crystal & space group & case & theory & remark & result \\
\hline
a-SiO2 (free OH termination) + 5.5 HF(ads)/nm² in a rearranged geometry & - & 1.45 nm² slab cell & r2SCAN+rVV10 & a rebuilt layer, which a real surface needn't reach; one patch of a glass that a learned potential made & mean Bader charge (added F bonded to 1 Si) -0.86 e; mean F-Si bond length (added F bonded to 1 Si) 1.579 Å \\
cleavage of the Si–Si bond in the Si cluster model SiH(SiH3)(OH)-SiH3 by H3PO4 in water & - & adduct-free direct pathway, 1 M etchant, 3 added explicit waters & DLPNO-CCSD(T)/CBS//B3LYP-D4 plus ωB97M-V/SMD solvation & this method missed its lab check & Gibbs energy barrier at 25 °C (largest rise from the reactants or any minimum reached first) 122.9 kJ/mol; log10 of the Eyring rate per bond in s⁻¹ (25 °C, 1 mol/L of etchant) -8.7 \\
Ca6Ag16N & #229 & after r2SCAN structural relaxation & r²SCAN & - & mean Fermi velocity 5.72 ×10⁵ m/s \\
InAs & F-43m & antiphase boundary on (110), after sliding sideways from the ideal structure, with 2×10²⁰ free holes per cm³ & LDA on r2SCAN geometries & not checked against measurements & fault energy 351 mJ/m² \\
Cu/Pd(110) (single adatom) & - & - & transition-state theory on r2SCAN+rVV10 with PBEsol's prefactor & this method missed its lab check on barriers; the slab's magnetism may be an artefact & rate per path of hopping in the second easiest direction (25 °C) 2.1e-11 s⁻¹; rate per path of hopping in the second easiest direction (100 °C) 9.8e-07 s⁻¹; rate per path of hopping in the second easiest direction (250 °C) 0.21 s⁻¹; rate per path of hopping in the second easiest direction (400 °C) 180 s⁻¹ \\
clean Pt(111) & - & reaction MoCl5 → MoCl4* + Cl* at a full inhibitor layer of acetylacetone (enol) (bound by Hacac → C5H7O2* + ½ H2; 2.4 per nm²), less one molecule per cell,, surface cell area 1.67 nm², p = 10 Pa & transition-state theory on r2SCAN+rVV10 & not checked against measurements; with estimated vibrations & Arrhenius activation energy of the reaction from the adsorbed state (400 °C) 0.39 eV; log10 of the prefactor of the reaction from the adsorbed state in s⁻¹ (400 °C) 13.2; log10 of the rate constant of the reaction from the adsorbed state in s⁻¹ (400 °C) 10.3; log10 of the reverse rate constant in s⁻¹ (400 °C) 10.5; log10 of the forward rate per site in s⁻¹, ignoring the reverse reaction (400 °C) 4.1 \\
rocksalt-structured GaN with 12.5% of its cation sites taken by Zn and 12.5% by Hf & - & unstressed, disorder represented by a single Ga36Zn6Hf6N48 quasirandom cell & HSE06 on r2SCAN+rVV10 geometries & not checked against measurements & highest filled level relative to the wurtzite phase's (aligned at the anions) -0.01 eV; lowest empty level relative to the wurtzite phase's (aligned at the anions) -0.27 eV \\
the gas-phase abstraction Ir(acac)(CO)2 + H → Ir(CH3C(O)CHC(CH2)O)(CO)2 + H2 & - & acac: acetylacetonate & transition-state theory with Eckart tunneling on PW6B95-D3(BJ)//ωB97X-D3(BJ) & not checked against measurements & log10 of the rate constant in cm³ molecule⁻¹ s⁻¹ (100 °C, high-pressure limit) -13.1; log10 of the rate constant in cm³ molecule⁻¹ s⁻¹ (200 °C, high-pressure limit) -12.6; log10 of the rate constant in cm³ molecule⁻¹ s⁻¹ (300 °C, high-pressure limit) -12.2; log10 of the rate constant in cm³ molecule⁻¹ s⁻¹ (400 °C, high-pressure limit) -11.9 \\
surface dissociation step Al(CH3)ClI* + * → Al(CH3)I* + Cl* on Al/Sc-terminated Al3Sc(111) & - & - & rev-vdW-DF2 & this method missed its lab check & activation barrier from the adsorbed reactant 0.31 eV; energy of the transition state relative to the gas-phase reactant -1.78 eV \\
superlattice extrinsic stacking fault on (1 1 1) with displacement vector 1/3[-1 -1 2] on each of two planes in L12 Al3Li & - & - & r²SCAN & - & excess volume per area 0.02 Å; shortest Li-Li distance 4.00 Å; shortest Li-Al distance 2.83 Å; shortest Al-Al distance 2.81 Å \\
hydrogenated amorphous SiCN with 39 atomic percent hydrogen (simulated as Si36N22C28H54) & - & reaction Si-C + HF → Si-F + H-C of one molecule with one Si-C bond, for one 1.89 Å Si–C linkage singled out for a low-lying reaction product, its attacked Si joined to 1 H, 1 N and 2 C and its outgoing C to 1 H and 3 Si at 90°, 110° and 146° to the linkage & r2SCAN+rVV10 & the glass is a bond-switching model & zero-point correction to the energy of the molecule beside the bond before it reacts (relative to the free gas and the empty glass) 0.05 eV; zero-point correction to the transition-state energy (relative to the free gas and the empty glass) -0.02 eV; zero-point correction to the reaction energy (from the free gas and the empty glass) 0.11 eV \\
the gas-phase dissociative electron attachment e⁻ + In(OAc)3 → In(OAc)2 + OAc⁻ & - & - & B2GP-PLYP-D3(BJ)//ωB97X-D3(BJ) & not checked against measurements & thermochemical threshold energy at 0 K 0.97 eV \\
aqueous NO2⁻ ion & - & singlet; ligand, in any protonation state: nitrite & ωB97M-V/SMD//B3LYP-D4 with 12 explicit outer waters & - & mean total intrinsic atomic orbital charge on the outer waters -0.31 e \\
CH2N(a) → CH2(a) + N(a) on the W(110) facet & - & - & r2SCAN+rVV10//rev-vdW-DF2 & not checked against measurements & reaction energy (each species adsorbed separately) -0.96 eV \\
loss of the cyclo-CCHCHCHCH ligand from Rh(cyclo-CCHCHCHCH)(C2H4)2* to the Rh(211) surface, leaving Rh(C2H4)2* & - & - & harmonic transition-state theory on optB88-vdW//rev-vdW-DF2 & the same calculation in rev-vdW-DF2 missed its lab check on barriers; a pose with a barely broken bond is lower; no saddle, and the path may rise further & log10 of the backward rate constant in s⁻¹ (300 °C, per site at unit coverages) 5.7 \\
substitutional O on the B site next to V_N in suspended monolayer h-BN & - & - & HSE & the same atoms are lower as another defect; the conduction band edge is a weakly bound state; a charge is only barely stable; such values missed their lab check & transition level below conduction band (+1/0) 5.58 eV \\
bare TiN(100) surface & - & thiophene adsorbed, in-plane cell area 1.16 nm² & transition-state theory on r2SCAN+rVV10 & not checked against measurements & Arrhenius activation energy of molecular desorption (250 °C) 1.25 eV; log10 of the prefactor of molecular desorption in s⁻¹ (250 °C) 18.2; log10 of the rate constant of molecular desorption in s⁻¹ (150 °C) 3.3; log10 of the rate constant of molecular desorption in s⁻¹ (250 °C) 6.2; log10 of the rate constant of molecular desorption in s⁻¹ (350 °C) 8.1; log10 of the rate constant of molecular desorption in s⁻¹ (450 °C) 9.4 \\
gas-phase dissociation AlMe2(vinyl) → AlMe2 + C2H3 & - & - & ωB97M-V//ωB97X-D3(BJ) & not checked against measurements & bond dissociation energy at 0 K 4.01 eV \\
monoclinic HfO2 & - & vacancy-C pair (V_O–C_O), charge -1, spin 1/2, on the O site with 4 Hf at a mean 2.20 Å and the O site with 3 Hf at a mean 2.08 Å, about C1 symmetry, nucleus: Hf with 5 O at 2.06 to 2.30 Å and 1 C at 2.09 Å, 3.43 Å from the atom with the most spin & HSE & hardly checked against measurements for such a metal; the orbital term is left out, and may be large; the isotropic part lacks core polarization & principal ¹⁷⁷Hf hyperfine value (smallest in size) 7.94 MHz; principal ¹⁷⁷Hf hyperfine value (middle in size) 12.2 MHz; principal ¹⁷⁷Hf hyperfine value (largest in size) 27.0 MHz \\
wurtzite GaN & P63mc & interstitial Au, with the pure elements as reservoirs & r2SCAN with HSE06 band edges & a lower state may be missing; not checked against measurements & formation energy with Fermi level in mid gap 6.95 eV; most stable charge with Fermi level in mid gap 1 e \\
amorphous mixed oxide of indium, gallium and zinc in the atomic proportions 2:1:1 & - & O atom (neighbours Zn at 2.03 Å (which has 3 O), Zn at 2.04 Å (4 O), In at 2.19 Å (5 O), In at 2.23 Å (6 O); 2.52 Å from the defect) at interstitial H (charge -1; as H on metal; nearest metals Zn at 1.7 Å, In at 2.0 Å, Ga at 2.7 Å, In at 3.2 Å and In at 3.3 Å) & r²SCAN & not checked against measurements; a learned potential made the glass; usually not the lowest form at this charge; without the cell's charged background, about 0.2 eV higher per unit of positive charge; with the core hole its sign may differ & initial-state O 1s binding-energy shift (relative to its element's mean in the defect-free film) -0.58 eV; initial-state O 1s binding-energy shift (relative to the same atom without the defect) -0.69 eV \\
single NbOBr2 sheet adopting the NbOI2 crystal structure & - & biaxial strain of +2%, optimized from a polar starting geometry & LDA & the same calculation in r2SCAN+rVV10 missed its lab check & polar displacement of the metals along the metal-oxygen chain axis 0.123 Å \\
ZnO & P63mc & wurtzite structure, in shear on (10-11) along [-12-10], other stresses relaxed & GGA-PBEsol & the same calculation in r2SCAN missed its lab check & ideal shear strength (first peak of the true stress) 7.94 GPa \\
one CH4 molecule on free-standing nanoporous graphene (one C6 ring removed, 6 pore-edge C atoms replaced by N) & - & - & transition-state theory on rev-vdW-DF2 on r2SCAN+rVV10 geometries & not checked against measurements; the molecule can also react with the sheet; rough, by a factor of ten or more; no tunnelling & log10 of the rate of crossing the barrier through the sheet in s⁻¹ (per opening, from the gas at 1 bar, 25 °C) -17.6; log10 of the rate of crossing the barrier through the sheet in s⁻¹ (per opening, from the gas at 1 bar, 400 °C) -4.5 \\